{"formula": "Li₂CdSe₂", "sg": "P4₂/nmc, #137", "xc": "r²SCAN+rVV10", "net moment [μB per atom]": 0.00}
{"formula": "potassium germanium tribromide (KGeBr₃)", "sg": "Pnma, #62", "xc": "DFT-HSE06", "net moment [μB per atom]": 0.00}
{"formula": "Cd₂Al₂C", "sg": "R3̄m, #166", "case": "(011̄2) surface", "xc": "DFT-r2SCAN", "work function [eV]": 4.15}
{"formula": "ZrOsP", "sg": "P6̄2m, #189", "case": "(213̄1) surface", "xc": "DFT-r2SCAN", "surface energy [J/m²]": 2.05}